Computed values

| compound | space group | case | functional | remark | result |
|---|---|---|---|---|---|
| H-covered TiN(100) at a coverage of 16.8 H atoms/nm², starting from the clean surface | - | removal of one surface atom as NH3(g), 0.71 nm^2 surface supercell | r2SCAN+rVV10 | not checked against measurements; a rebuilt layer, which a real surface needn't reach; an upper bound | ΔE_removal at the most favorable site found, with any ligands drawn from the surface 1.54 eV |
| amorphous ternary oxide containing indium and zinc in a mole ratio of 5 to 1 | - | O atom (bonded to 3 In; 2.87 Å from the defect) at an O vacancy holding two H (charge +2; as one H on metal and a hydroxyl; the missing O was bonded to 4 In and 1 Zn; nearest metals Zn at 2.0 Å, In at 2.3 Å, In at 2.6 Å, In at 2.7 Å and In at 2.8 Å) | r2SCAN | not checked against measurements; a learned potential made the glass; without the cell's charged background, about 0.2 eV higher per unit of positive charge; with the core hole its sign may differ | O 1s binding energy shift without final-state effects, relative to the O average in the defect-free film -0.35 eV; O 1s binding energy shift in the initial-state approximation, relative to the same atom without the defect 0.09 eV |
| reaction NiCp(NO)* → Ni(cyclo[CCHCHCHCH])(NO)* + H* on Ni(111) | - | - | harmonic transition-state theory on optB88-vdW//rev-vdW-DF2 | the same calculation in rev-vdW-DF2 missed its lab check on barriers; a ligand is bound by another atom than usual | log10(k_rev/s⁻¹) at 300 °C, per site at unit coverages 2.4 |
| gas-phase DI process e⁻ + MoCl3(NH2) → 2e⁻ + MoCl3⁺ + NH2 | - | - | ωB97M-V//ωB97X-D3(BJ) | not checked against measurements | 0 K thermochemical threshold energy 12.12 eV |
| Si–N scission by H3PO4(aq) at Si(NH2)2-NH in cyclo-Si(NH2)2NH(SiH2NH)2 (Si3N4 cluster model) | - | 3 additional explicit H₂O, etchant at 1 mol L⁻¹, associative reaction path | ωB97M-V/C-PCM//B3LYP-D4 | this method missed its lab check; the change with temperature is unreliable; ωB97M-V's Si-N barriers are far below those from measured etch rates | log10 of the Eyring rate constant per bond (s⁻¹) at 80 °C and 1 M etchant 9.3; log10 of the Eyring rate constant per bond (s⁻¹) at 160 °C and 1 M etchant 8.0 |
| gas-phase oxidative-addition pathway from Ru(CO)4 + SiH2Cl2 to RuH(SiHCl2)(CO)4 | - | - | ωB97X-D3(BJ) | - | Hirshfeld charge of the ruthenium atom in the product 0.16 e |
| an isolated pair of neutral Y and Cs atoms | - | lowest electronic state found, relative to the separate atoms | scalar-relativistic MP2 | not checked against measurements | two-body interaction energy at 3 Å separation 0.580 eV; two-body interaction energy at 3.25 Å separation 0.385 eV |
| alpha-quartz silica | P3221 | F(i)-H(i), ground-state structure at each charge state q | r2SCAN | not checked against measurements | V_rel (q = 0) 30.6 Å³; slope of the defect formation energy versus biaxial strain in the (001) plane (tensile positive) for charge state 0 -139 meV/%; lowest slope of formation energy vs. tensile strain among defect orientations, uniaxial stress along [100], charge 0 -99 meV/%; rate of change of the formation energy with uniaxial-stress tensile strain along [100], q = 0, highest value over orientations -28 meV/% |
| the gas-phase reaction AlCl2(OEt) → AlCl2(OH) + C2H4 | - | - | PBE0-D3(BJ) | not checked against measurements | enthalpy of activation at 298 K (one step) 256.1 kJ mol⁻¹; entropy of activation at 298 K and 1 bar (one step) -2 J/(mol K) |
| P at an W site in a-W2N | - | averaged over sites | PBEsol on r2SCAN geometries | not checked against measurements; a learned potential made the glass | substitution energy with bulk P and bulk W as reference states -0.64 eV |
| clean W(110) | - | tetrakis(dimethylamido)hafnium adsorbed on a full inhibitor layer of HCOOH (bound by HCOOH → CHO2* + ½ H2; 7.4 per nm²), less one molecule per cell,, simulation cell cross-section 1.48 nm² | r2SCAN+rVV10 | not checked against measurements; a better pose may have been missed | molecular adsorption energy (negative if bound) -0.95 eV |
| wurtzite GaN with Zn on 8.33% of the cation sites and Si on 8.33% of the cation sites | - | stress-free, one quasi-random Ga40Zn4Si4N48 cell, lowest unconstrained path found for polarization reversal in 48 formula units | r2SCAN | not checked against measurements | polarization reversal barrier 102.2 meV per formula unit |
| bare Ge(001)-2×1 surface | - | reaction C (adatom) + Ge (top layer) → C (top layer) + Ge (adatom) (an adatom's exchange into the top layer), periodic surface cell, 2.56 nm² | HSE06-D3(BJ)//r2SCAN+rVV10 | not checked against measurements | ΔE_rxn -0.83 eV |
| amorphous InGaZnO4 of low density (5.24 g/cm³) | - | Zn atom (bonded to 3 O; to 4 O without the defect; 2.66 Å from the defect) at an O vacancy (charge 0; the missing O was bonded to 1 In and 3 Zn; nearest metals Zn at 1.8 Å, In at 1.9 Å, Zn at 2.3 Å and Zn at 2.7 Å) | HSE06 on r2SCAN geometries | such values missed their lab check; a learned potential made the glass | ⁶⁷Zn quadrupole coupling constant (C_Q) 60.7 MHz |
| amorphous HfO2 with 6.7 OH/nm² | - | reaction Ru(tmm)(CO)3 → Ru(tmm)(CO)2* + CO (Ru(tmm)(CO)3 = tricarbonyl(trimethylenemethane)ruthenium) at a full inhibitor layer of acetylacetone (enol) (bound by Hacac + OH* → C5H7O2* + H2O; 3.3 per nm²), 1.19 nm² supercell, gas pressure 10 Pa | transition-state theory on HSE06-D3(BJ)//r2SCAN+rVV10 | not checked against measurements; from a constrained structure, not a true saddle; one patch of a glass that a learned potential made; with estimated vibrations | decadic logarithm of the rate coefficient in s⁻¹ for reaction out of the adsorbed state at 250 °C -28.0 |
| O2 on the hydroxylated (111) surface of cubic bixbyite In2O3, 3.4 bridging OH nm⁻² | - | coverage 0.56 × 10¹⁴ cm⁻², molecular state | r2SCAN+rVV10 | - | smallest interatomic distance between non-bonded adsorbate O and surface In atoms 2.93 Å; largest O-O bond length change, adsorbed minus free molecule 0.003 Å |